Simulation summary

* La5RhSe4 (I4/mmm, no. 139): r²SCAN+rVV10 unscreened plasma energy of the conduction electrons 3.02 eV, lowest of the three principal unscreened plasma energies 2.03 eV, energy of the lowest-lying plasmon 11.35 eV, solar absorptance of an opaque sample 56 %, luminous transmittance of a 10 nm thick film 64 %, spectral extent of optical hyperbolicity 0.00 eV
* Rh5Pt3 (Cmmm): r²SCAN unscreened plasma energy of the conduction electrons 7.88 eV, lowest of the three principal unscreened plasma energies 7.48 eV, localized surface plasmon resonance quality factor −ε_1/ε_2 at 633 nm 1.1, solar absorptance of an opaque sample 17 %, luminous transmittance of a 10 nm thick film 12 %, spectral extent of optical hyperbolicity 0.00 eV
* Zr3Ru2Au (P4/mmm): r²SCAN unscreened plasma energy of the conduction electrons 4.40 eV, lowest of the three principal unscreened plasma energies 3.38 eV, energy of the lowest-lying plasmon 12.27 eV, localized surface plasmon resonance quality factor −ε_1/ε_2 at 633 nm 0.01, solar absorptance of an opaque sample 42 %, luminous transmittance of a 10 nm thick film 26 %
* LaNi3Ga2 (P6/mmm): r²SCAN unscreened plasma energy of the conduction electrons 3.86 eV, lowest of the three principal unscreened plasma energies 2.54 eV, energy of the lowest-lying plasmon 13.90 eV, localized surface plasmon resonance quality factor −ε_1/ε_2 at 633 nm 0.20, solar absorptance of an opaque sample 41 %, luminous transmittance of a 10 nm thick film 26 %
* SnTaS2 (P-6m2): r²SCAN unscreened plasma energy of the conduction electrons 4.58 eV, lowest of the three principal unscreened plasma energies 2.45 eV, energy of the lowest-lying plasmon 19.85 eV, localized surface plasmon resonance quality factor −ε_1/ε_2 at 633 nm 0.22, solar absorptance of an opaque sample 49 %, luminous transmittance of a 10 nm thick film 47 %
* Sc2Mg3Ag3 (R3m, no. 160): r²SCAN unscreened plasma energy of the conduction electrons 4.02 eV, lowest of the three principal unscreened plasma energies 3.93 eV, energy of the lowest-lying plasmon 11.69 eV, localized surface plasmon resonance quality factor −ε_1/ε_2 at 633 nm 0.39, solar absorptance of an opaque sample 37 %, luminous transmittance of a 10 nm thick film 38 %
* Sc7Ru3 (C2/m): r²SCAN unscreened plasma energy of the conduction electrons 2.31 eV, lowest of the three principal unscreened plasma energies 2.04 eV, energy of the lowest-lying plasmon 11.85 eV, solar absorptance of an opaque sample 43 %, luminous transmittance of a 10 nm thick film 18 %, spectral extent of optical hyperbolicity 0.00 eV
* ScZn11Al (C2/m, no. 12): r²SCAN unscreened plasma energy of the conduction electrons 5.56 eV, lowest of the three principal unscreened plasma energies 5.03 eV, energy of the lowest-lying plasmon 12.89 eV, localized surface plasmon resonance quality factor −ε_1/ε_2 at 633 nm 0.03, solar absorptance of an opaque sample 32 %, luminous transmittance of a 10 nm thick film 9 %
* Ni6Cu5Ge (Immm): r²SCAN unscreened plasma energy of the conduction electrons 5.13 eV, lowest of the three principal unscreened plasma energies 4.61 eV, localized surface plasmon resonance quality factor −ε_1/ε_2 at 633 nm 0.52, solar absorptance of an opaque sample 34 %, luminous transmittance of a 10 nm thick film 26 %, spectral extent of optical hyperbolicity 0.00 eV
* Fe2RhCu (Cmmm): r²SCAN unscreened plasma energy of the conduction electrons 5.88 eV, lowest of the three principal unscreened plasma energies 5.49 eV, localized surface plasmon resonance quality factor −ε_1/ε_2 at 633 nm 0.19, solar absorptance of an opaque sample 36 %, luminous transmittance of a 10 nm thick film 18 %, spectral extent of optical hyperbolicity 0.00 eV
* Y2S (P-3m1): r²SCAN+rVV10 unscreened plasma energy of the conduction electrons 1.75 eV, lowest of the three principal unscreened plasma energies 1.44 eV, energy of the lowest-lying plasmon 13.08 eV, localized surface plasmon resonance quality factor −ε_1/ε_2 at 633 nm 0.29, solar absorptance of an opaque sample 47 %, luminous transmittance of a 10 nm thick film 41 %
* RbAu2Tl2 (C2/m, no. 12): r²SCAN unscreened plasma energy of the conduction electrons 3.79 eV, lowest of the three principal unscreened plasma energies 2.90 eV, energy of the lowest-lying plasmon 6.76 eV, localized surface plasmon resonance quality factor −ε_1/ε_2 at 633 nm 0.29, solar absorptance of an opaque sample 45 %, luminous transmittance of a 10 nm thick film 36 %
* ScNiSb (P6_3/mmc, no. 194): r²SCAN unscreened plasma energy of the conduction electrons 3.28 eV, lowest of the three principal unscreened plasma energies 3.05 eV, energy of the lowest-lying plasmon 16.13 eV, solar absorptance of an opaque sample 51 %, luminous transmittance of a 10 nm thick film 31 %, spectral extent of optical hyperbolicity 0.00 eV
* Pr2InGe2 (P4/mbm): r²SCAN unscreened plasma energy of the conduction electrons 3.39 eV, lowest of the three principal unscreened plasma energies 3.00 eV, energy of the lowest-lying plasmon 13.95 eV, solar absorptance of an opaque sample 45 %, luminous transmittance of a 10 nm thick film 20 %, spectral extent of optical hyperbolicity 0.00 eV
* Ag2In8Ga (C2/m, no. 12): r²SCAN unscreened plasma energy of the conduction electrons 6.45 eV, lowest of the three principal unscreened plasma energies 6.06 eV, energy of the lowest-lying plasmon 10.95 eV, localized surface plasmon resonance quality factor −ε_1/ε_2 at 633 nm 1.9, solar absorptance of an opaque sample 14 %, luminous transmittance of a 10 nm thick film 17 %
* Hf3CoPd2Zn3 (P-62m, no. 189): r²SCAN unscreened plasma energy of the conduction electrons 2.20 eV, lowest of the three principal unscreened plasma energies 1.65 eV, energy of the lowest-lying plasmon 12.51 eV, solar absorptance of an opaque sample 46 %, luminous transmittance of a 10 nm thick film 24 %, spectral extent of optical hyperbolicity 0.00 eV
* CaPdPtIn (F-43m, no. 216): r²SCAN unscreened plasma energy of the conduction electrons 6.30 eV, energy of the lowest-lying plasmon 11.74 eV, localized surface plasmon resonance quality factor −ε_1/ε_2 at 633 nm 1.3, solar absorptance of an opaque sample 28 %, luminous transmittance of a 10 nm thick film 47 %, mean interband ε″ (800–2500 nm) 34
* YNiSi2 (R-3m, no. 166): r²SCAN unscreened plasma energy of the conduction electrons 4.66 eV, lowest of the three principal unscreened plasma energies 4.32 eV, energy of the lowest-lying plasmon 16.92 eV, solar absorptance of an opaque sample 51 %, luminous transmittance of a 10 nm thick film 27 %, spectral extent of optical hyperbolicity 0.00 eV
* ThZr2Sn (Cmcm, no. 63): r²SCAN unscreened plasma energy of the conduction electrons 2.45 eV, lowest of the three principal unscreened plasma energies 1.88 eV, energy of the lowest-lying plasmon 15.00 eV, solar absorptance of an opaque sample 44 %, luminous transmittance of a 10 nm thick film 23 %, spectral extent of optical hyperbolicity 0.00 eV
* Ti4AuZnN2 (P-6m2): r²SCAN unscreened plasma energy of the conduction electrons 2.65 eV, lowest of the three principal unscreened plasma energies 1.74 eV, energy of the lowest-lying plasmon 14.78 eV, localized surface plasmon resonance quality factor −ε_1/ε_2 at 633 nm 0.02, solar absorptance of an opaque sample 42 %, luminous transmittance of a 10 nm thick film 25 %
* Mg2Pd3Cu (P-3m1, no. 164): r²SCAN unscreened plasma energy of the conduction electrons 5.16 eV, lowest of the three principal unscreened plasma energies 4.39 eV, energy of the lowest-lying plasmon 15.22 eV, localized surface plasmon resonance quality factor −ε_1/ε_2 at 633 nm 0.74, solar absorptance of an opaque sample 33 %, luminous transmittance of a 10 nm thick film 33 %
* YZr2Cu4Ge4 (Immm, no. 71): r²SCAN unscreened plasma energy of the conduction electrons 3.18 eV, lowest of the three principal unscreened plasma energies 2.56 eV, energy of the lowest-lying plasmon 16.41 eV, solar absorptance of an opaque sample 48 %, luminous transmittance of a 10 nm thick film 21 %, spectral extent of optical hyperbolicity 0.00 eV
* Zr2Ni2Ga (P4/mbm, no. 127): r²SCAN unscreened plasma energy of the conduction electrons 3.70 eV, lowest of the three principal unscreened plasma energies 2.60 eV, energy of the lowest-lying plasmon 16.12 eV, solar absorptance of an opaque sample 42 %, luminous transmittance of a 10 nm thick film 20 %, spectral extent of optical hyperbolicity 0.00 eV
* LaTiIr2Zn (I-4m2, no. 119): r²SCAN unscreened plasma energy of the conduction electrons 3.20 eV, lowest of the three principal unscreened plasma energies 3.08 eV, energy of the lowest-lying plasmon 11.70 eV, solar absorptance of an opaque sample 43 %, luminous transmittance of a 10 nm thick film 18 %, spectral extent of optical hyperbolicity 0.00 eV
* Ni2Cu8Au (C2/m, no. 12): r²SCAN unscreened plasma energy of the conduction electrons 5.96 eV, lowest of the three principal unscreened plasma energies 5.85 eV, localized surface plasmon resonance quality factor −ε_1/ε_2 at 633 nm 0.73, solar absorptance of an opaque sample 29 %, luminous transmittance of a 10 nm thick film 28 %, spectral extent of optical hyperbolicity 0.00 eV
* La4SiAs2S (P2/m, no. 10): r²SCAN+rVV10 unscreened plasma energy of the conduction electrons 1.58 eV, lowest of the three principal unscreened plasma energies 1.37 eV, energy of the lowest-lying plasmon 12.46 eV, solar absorptance of an opaque sample 65 %, luminous transmittance of a 10 nm thick film 51 %, spectral extent of optical hyperbolicity 0.00 eV
* TiVGaC (P-6m2, no. 187): r²SCAN unscreened plasma energy of the conduction electrons 2.95 eV, lowest of the three principal unscreened plasma energies 2.23 eV, energy of the lowest-lying plasmon 17.43 eV, solar absorptance of an opaque sample 47 %, luminous transmittance of a 10 nm thick film 23 %, spectral extent of optical hyperbolicity 0.00 eV
* Nb2Pd9Au (P4/mmm, no. 123): r²SCAN unscreened plasma energy of the conduction electrons 3.01 eV, lowest of the three principal unscreened plasma energies 2.11 eV, energy of the lowest-lying plasmon 8.79 eV, localized surface plasmon resonance quality factor −ε_1/ε_2 at 633 nm 0.00, solar absorptance of an opaque sample 37 %, luminous transmittance of a 10 nm thick film 11 %
* LaAgAl5 (P4/mmm): r²SCAN unscreened plasma energy of the conduction electrons 5.26 eV, lowest of the three principal unscreened plasma energies 4.02 eV, energy of the lowest-lying plasmon 13.84 eV, solar absorptance of an opaque sample 35 %, luminous transmittance of a 10 nm thick film 14 %, spectral extent of optical hyperbolicity 0.00 eV
* Au2BiSb (Pmmn, no. 59): r²SCAN+rVV10 unscreened plasma energy of the conduction electrons 7.01 eV, lowest of the three principal unscreened plasma energies 6.45 eV, energy of the lowest-lying plasmon 11.62 eV, localized surface plasmon resonance quality factor −ε_1/ε_2 at 633 nm 0.63, solar absorptance of an opaque sample 26 %, luminous transmittance of a 10 nm thick film 26 %
* CaNi4SbP2 (P4/mmm): r²SCAN unscreened plasma energy of the conduction electrons 4.54 eV, lowest of the three principal unscreened plasma energies 4.49 eV, energy of the lowest-lying plasmon 17.50 eV, solar absorptance of an opaque sample 45 %, luminous transmittance of a 10 nm thick film 38 %, spectral extent of optical hyperbolicity 0.00 eV
* CaMg3In4 (P4/mmm, no. 123): r²SCAN unscreened plasma energy of the conduction electrons 6.96 eV, lowest of the three principal unscreened plasma energies 6.72 eV, energy of the lowest-lying plasmon 11.37 eV, localized surface plasmon resonance quality factor −ε_1/ε_2 at 633 nm 1.6, solar absorptance of an opaque sample 18 %, luminous transmittance of a 10 nm thick film 26 %